First-principles data

When OII-HfO2 (-2% uniaxial strain along [010]) is calculated with r2SCAN meta-GGA, the largest Hf–ligand distance in the first coordination shell is 2.521 Å and the mean transverse normal strain is 0.503 %.